Computed values

DD-r²SCAN run on monoclinic HfO₂ (space group P2₁/c, No. 14), C_O-Si_Hf pair, on the O site with 4 Hf neighbours at a mean 2.20 Å, net spin 1 μB at charge -1 and 0 μB at charge -2 (remark: one charge is never the lowest (negative U); the host also self-traps holes; such values missed their lab check) finished: vertical emission energy if radiative (hole capture at charge -2) = 2.83 eV, vertical photoionization energy (hole release from charge -1) = 5.05 eV
HSE06 hybrid DFT run on 4H-SiC, S_C-Cᵢ pair, on the quasi-cubic site of C, net spin 1 μB at charge +3 and 0 μB at charge +2, in a metastable form at charge +2 (remark: the pair isn't bound at some charges; such energies were too low in their lab check) finished: vertical emission energy if radiative (electron capture at charge +3) = 1.82 eV, vertical photoionization energy (hole release from charge +3) = 1.32 eV
r2SCAN meta-GGA run on Si-I, Bi_Si-Niᵢ pair, net spin 0 μB at charge +1 and 1 μB at charge 0 (remark: the pair isn't bound at some charges; depends on the cell's size; such energies were too low in their lab check) finished: vertical emission energy if radiative (electron capture at charge +1) = 0.07 eV, vertical photoionization energy (electron release from charge 0) = 0.10 eV, vertical emission energy if radiative (hole capture at charge 0) = 0.67 eV, vertical photoionization energy (hole release from charge +1) = 0.71 eV
HSE06 hybrid DFT run on m-ZrO₂, point defect Cd_Zr, net spin 1 μB at charge -1 and 0 μB at charge -2 (remark: one charge is never the lowest (negative U); the host also self-traps holes; such energies were too low in their lab check) finished: vertical emission energy if radiative (hole capture at charge -2) = 0.12 eV, vertical photoionization energy (hole release from charge -1) = 2.40 eV
HISS run on C (space group Fd3̄m, No. 227), point defect Cᵢ, net spin 1 μB at charge +1 and 0 μB at charge 0 (remark: the spin is unsure; may be a broken-symmetry spin state; such values missed their lab check) finished: vertical emission energy if radiative (electron capture at charge +1) = 4.59 eV, vertical photoionization energy (electron release from charge 0) = 4.90 eV, vertical emission energy if radiative (hole capture at charge 0) = 1.12 eV, vertical photoionization energy (hole release from charge +1) = 1.43 eV
HISS run on wurtzite GaN (space group P63mc), B on Ga's site next to Fe on Ga's site, net spin 4 μB at charge +1 and 5 μB at charge 0 (remark: may be a broken-symmetry spin state; such values missed their lab check) finished: vertical emission energy if radiative (electron capture at charge +1) = 2.21 eV, vertical photoionization energy (hole release from charge +1) = 1.85 eV
HSE06 hybrid DFT run on alpha-quartz SiO₂, C_O-V_O pair, net spin 0 μB at charge +2 and 1 μB at charge +1 (remark: an unsure charge correction; such energies were too low in their lab check) finished: vertical emission energy if radiative (electron capture at charge +2) = 5.43 eV, vertical photoionization energy (hole release from charge +2) = 2.40 eV
HISS run on A-type La₂O₃, point defect Ti_La, net spin 0 μB at charge +1 and 1 μB at charge 0 (remark: the host also self-traps holes; such values missed their lab check) finished: vertical emission energy if radiative (hole capture at charge 0) = 2.63 eV, vertical photoionization energy (hole release from charge +1) = 5.87 eV
HISS run on alpha-Al2O3 (space group R-3c), C on O's site next to interstitial H, net spin 0 μB at charge +1 and 1 μB at charge 0 (remark: a lower electronic state was found; such values missed their lab check) finished: vertical emission energy if radiative (electron capture at charge +1) = 1.01 eV, vertical photoionization energy (electron release from charge 0) = 8.42 eV, vertical emission energy if radiative (hole capture at charge 0) = 1.03 eV, vertical photoionization energy (hole release from charge +1) = 8.44 eV
HSE06 hybrid DFT run on anatase TiO2 (space group I41/amd), vanadium (V, which isn't a vacancy) on Ti's site, net spin 0 μB at charge +1 and 1 μB at charge 0 (remark: such energies were too low in their lab check) finished: vertical emission energy if radiative (electron capture at charge +1) = 0.45 eV, vertical photoionization energy (electron release from charge 0) = 2.54 eV
HSE06 hybrid DFT run on cubic Y₂O₃, point defect Ni_Y, on the Y site with 6 O neighbours at a mean 2.28 Å, net spin 2 μB at charge -1 and 1 μB at charge -2, in a metastable form at charge -1 (remark: the host also self-traps holes; such energies were too low in their lab check) finished: vertical emission energy if radiative (hole capture at charge -2) = 2.87 eV